DFT results

Calculations on SrYAuSe3 (P2_1/m) with DFT-r2SCAN yield a formation energy from the elements of -1.71 eV/atom. With r2SCAN-L, we obtain for ordered In0.8Ga0.2P0.6As0.4 (Imm2) (remark: doubtful: it includes the strain energy of another functional's geometry) a formation energy from the elements of -0.35 eV/atom.